Simulation summary

r2SCAN+rVV10 gives the band of the rock of NH2 bonded to Si (mixed with the rock of CH3 bonded to Si; one mode per cell) at the reacting site after the step N-H* + SiMe3Cl → N-SiMe3* + HCl on (0001) surface of β-Si3N4 bearing 6.0 NH2 and 6.0 NH per square nanometer (simulation cell of 1.5 nm²) (remark: the product may have lower forms) a share of the named motion in the band of 47 %.

r2SCAN+rVV10 gives the band of the rock of BH2 bonded to two Ge (mixed with the twist of BH2 bonded to two Ge; one mode per cell) at the reacting site after the step B2H6(g) → BH3* + BH3(g) (at the two atoms of one dimer (bare Ge and bare Ge)) on otherwise H-covered Si(001)-2×1, with its top layer of Ge (simulation cell of 2.4 nm²) (remark: the product may have lower forms) a share of the named motion in the band of 69 %.